First-principles data

crystal	symmetry	functional	remark	magnetic moment [μ_B/atom]
AgCoSe₂	#122	DFT-HSE06	-	0.2
Fe6ZnSi	P4/mmm	DFT-PBEsol	doubtful: it relaxed to a cell whose proportions differ from the given one's by over 8%	1.4